Calculated properties

Q: What does PBEsol ΔSCF on HSE06 geometries give for a Si atom (bonded to 3 N at 1.67 to 1.74 Å and 1 O at 1.87 Å; 1.9 Å from the defect's centre; 2.1 Å into the amorphous Si2N2O from the interface) at an N vacancy (charge +1; 2.7 Å into the amorphous Si2N2O from the interface) in a stack of Si(001) with an overlayer of Si2N2O (remark: atoms' shifts narrowly missed their lab check; one small model of the interface; atoms move off their sites; the frozen core made Si's shifts 12% too large in test molecules; includes this model's interface dipole)?
A: The core-level Si 2p binding-energy shift (relative to the mean line inside the Si without the defect) is 3.40 eV, the initial-state part of the Si 2p shift (relative to the mean line inside the Si without the defect) is 2.26 eV and the final-state (screening) part of the Si 2p shift (relative to the mean line inside the Si without the defect) is 1.14 eV.

Task: estimate the PBEsol on r2SCAN geometries result for an Mo atom inserted into amorphous Al2SiO5 (charge state q = +2, electron chemical potential at midgap, average over the cells' most stable sites) (remark: not checked against measurements; a learned potential made the glass).
Answer: solution energy (against bulk Mo) 3.36 eV and solution energy (against a free Mo atom) -3.76 eV

Q: What does HSE06 give for the H-Hf pair (H_i–Hf_La) in hexagonal lanthanum sesquioxide (P-3m1) (global-minimum configuration found for each charge state) (remark: not checked against measurements)?
A: The relaxation volume (charge +2, Fermi level at the valence band top) is 3.5 Å³, the relaxation volume (charge +2, Fermi level at the conduction band bottom) is 5.2 Å³, the slope of the formation energy with tensile biaxial strain in the (001) plane (charge +2, Fermi level at the valence band top) is 83 meV/%, the slope of the formation energy with tensile strain under uniaxial stress along [100] (charge +2, Fermi level at the valence band top, minimum over orientations) is -27 meV/% and the slope of the formation energy with tensile strain under uniaxial stress along [100] (charge +2, Fermi level at the valence band top, maximum over orientations) is 37 meV/%.

Task: estimate the rev-vdW-DF2 result for Si3H8* → SiH3SiHSiH3* + H* on Si-terminated C54-TiSi2(111) with preadsorbed CH3 at 10.3 nm⁻² (1.36 nm² of surface per periodic cell) (remark: this method missed its lab check on clean surfaces' barriers; the surface itself rearranges; it may split as it lands; the layer has a lower arrangement that the search missed; the layer rearranges into a lower form than its reference; may include a further rebuilding of the surface; the barrier may be too low, as DFT didn't follow the whole path).
Answer: activation barrier from the adsorbed reactant 1.65 eV

Q: What does r2SCAN+rVV10//rev-vdW-DF2 give for atomic O adsorbed on Ru(10-15) precovered with 1.2 dmpd per nm² (1.69 nm² cell, dmpd: 2,4-dimethylpentadienyl) (remark: the same calculation in rev-vdW-DF2 missed its lab check on clean surfaces; the clean surface's cell may differ in width)?
A: The change in adsorption energy from the clean surface (positive if weaker) is 0.00 eV.

Q: What does ωB97X-D3(BJ) give for gaseous Mn(EtCp)(OH) (name: (ethylcyclopentadienyl)(hydroxo)manganese)?
A: The zero-point energy is 4.150 eV.

Q: What does RPBE on r2SCAN geometries give for Zn diffusion via vacancies in AlIr (Pm-3m) (substitutional on the Ir site, paired with V_Ir) (remark: not checked against measurements)?
A: The solute-vacancy binding energy (positive if they attract) is 0.01 eV.

Task: estimate the harmonic transition-state theory on optB88-vdW//rev-vdW-DF2 result for the reaction Mo(CH2CHCHCH2)3* → Mo(CH2CHCHCH2)2(CH2CHCCH2)* + H* on Mo(110) precovered with 9.1 NH per nm² (1.75 nm² cell) (remark: the same calculation in rev-vdW-DF2 missed its lab check on clean surfaces' barriers; the layer has a lower arrangement that the search missed; any barrier to entering the layer is left out; may be too fast, as any rise to the separated fragments isn't counted).
Answer: log10 of the reaction probability per collision from the gas (300 °C, if the layer doesn't block it) 0.0

Task: estimate the optB88-vdW//rev-vdW-DF2 result for WO2Cl2 adsorbed on the Si-terminated (112) surface of tetragonal WSi2 precovered with Si at 14.5 nm⁻² (1.24 nm² of surface per periodic cell) (remark: the same calculation in rev-vdW-DF2 missed its lab check on clean surfaces; the surface itself rearranges; it may split as it lands; the search may have missed a lower arrangement of the layer).
Answer: change in adsorption energy from the clean surface (positive if weaker) 0.39 eV

Task: estimate the r2SCAN result for a Zn atom (bonded to 4 O and 1 H; to 4 O without the defect; 1.97 Å from the defect) at an O vacancy holding two H (charge 0; as two H on metals; the missing O was bonded to 1 In, 1 Ga and 2 Zn; nearest metals In at 2.1 Å, Zn at 2.1 Å, Zn at 2.1 Å, Ga at 2.5 Å and Zn at 3.4 Å) in amorphous In-Ga-Zn oxide (In:Ga:Zn = 1:1:2) (remark: not checked against measurements; a learned potential made the glass; with the core hole its sign may differ).
Answer: initial-state Zn 1s binding-energy shift (relative to its element's mean in the defect-free film) 0.35 eV and initial-state Zn 1s binding-energy shift (relative to the same atom without the defect) 0.52 eV

Task: estimate the transition-state theory on RPBE//r2SCAN+rVV10 result for the etch step Cl2(g) → Cl (on a further I) + Cl (on the site's own Ge), with none of the surface's bonds parted, and I-I formed (the first reaction of Cl2 near the Ge-Ge dimer bond of (*Ge)2(*GeI)GeI) on Ge(100)-(2×1), with one I on each dimer atom (1.28 nm² cell) (remark: r2SCAN+rVV10 missed its lab check on barriers; a lower path may exist; another bond may react more easily).
Answer: log10 of the rate of crossing the barrier in s⁻¹ (from the gas at 1 Torr, per free site, 25 °C) -27.6, log10 of the rate of crossing the barrier in s⁻¹ (from the gas at 1 Torr, per free site, 250 °C) -15.0 and log10 of the rate of crossing the barrier in s⁻¹ (from the gas at 1 Torr, per free site, 600 °C) -8.1

Q: What does PBEsol on HSE06 geometries give for a vanadium substitutional on Al in alpha-aluminum(III) oxide (charge -1, spin 3/2, about C3 symmetry, nucleus: O with 3 Al at 1.81 to 1.96 Å and 1 V at 2.08 Å, 2.08 Å from the atom with the most spin, mean of 3 alike)?
A: The isotropic ¹⁷O hyperfine coupling a is 0.97 MHz, the axial ¹⁷O hyperfine coupling b (A∥ = a + 2b) is 0.75 MHz, the quadrupole coupling eQVzz/h of ¹⁷O is 2.28 MHz and the net spin on the atom (in its Voronoi cell) is 0.040 electrons.

Q: What does r2SCAN with semicore states give for an O atom (bonded to 2 In and 2 Ga at 1.89 to 2.29 Å) (the higher in coupling of 2 such) in non-crystalline In-Ga oxide of metal composition In:Ga = 1:1 (quenched structure 8, no defects) (remark: such values missed their lab check; a learned potential made the glass)?
A: The quadrupole coupling C_Q of ¹⁷O is 2.80 MHz.

Task: estimate the r2SCAN+rVV10 result for a free-standing (101) film of 8 cation layers cut from polar orthorhombic (Pca21) Hf0.5Zr0.5O2 (polar axis c, Hf and Zr in alternate planes, with 1 × (3 O replaced by 2 N) on each face per 37 Å² cell, faces named by its polarization as cut) (remark: not checked against measurements; the film left that phase as it relaxed, and what it became depends on the search).
Answer: excess stress per face along the cell's 5.04 Å edge (positive if tensile) -3.36 N/m, excess stress per face perpendicular to the cell's 5.04 Å edge (positive if tensile) 6.87 N/m and magnitude of the shear excess stress per face along the cell's 5.04 Å edge 0.08 N/m

Task: estimate the PBEsol (partly with r2SCAN force constants) + T-matrix and Boltzmann transport result for an Ag substitutional on Zn (Ag_Zn) in zinc monoxide (charge state -1, free-carrier scattering neglected, defect concentration 1 × 10²⁰ cm⁻³, directionally averaged) (remark: the same calculation in r2SCAN missed its lab check on dopants that give free carriers; the defect's scattering is probably a little low; rough, as an atom is too loosely held to be harmonic).
Answer: lattice thermal conductivity at 200 K 33.9 W/(m K), lattice thermal conductivity at 400 K 19.7 W/(m K) and lattice thermal conductivity at 600 K 13.5 W/(m K)

Q: What does r2SCAN-D4//ωB97X-D3(BJ) give for the gas-phase dissociative ionization e⁻ + Co(CO)(NO)(thf) → Co(NO)(thf)⁺ + CO + 2 e⁻ (thf: tetrahydrofuran) (remark: not checked against measurements; a ground state's spin is unsure)?
A: The thermochemical threshold energy at 0 K is 7.83 eV.